## IrMn2 (space group #123)
r2SCAN results
volume: 13.9 A^3/atom

## AlGaZnAs2S (space group #44)
HSE06 results
volume: 22.0 A^3/atom